Simulation summary

tetragonal zirconium(IV) oxide by HSEsol => calculated minimum direct energy gap 5.759 eV [lab value: ZrO2 (tetragonal, P42/nmc): smallest direct gap = 5.87 eV (film, nanostructure, 5 nm layers in Al2O3 nanolaminate, Al2O3 absorption subtracted, optical transmission and reflection)]
ordered In0.25Ga0.75As (space group Amm2, no. 38) by r2SCAN+D3(BJ) => calculated minimum direct energy gap 0.383 eV [lab value: In0.25Ga0.75As (alloy, F-43m): band gap = 1.18 eV (film, strained on GaAs, optical measurement)]
baria (BaO) (space group P4/nmm, no. 129) by TPSS => calculated minimum direct energy gap 3.202 eV [lab value: BaO (NaCl type, Fm-3m): smallest direct gap = 3.98 eV (single crystal, 2 K, direct gap at X point)]
PbTiO3 (space group R3m) by r2SCAN0 => calculated minimum direct energy gap 4.705 eV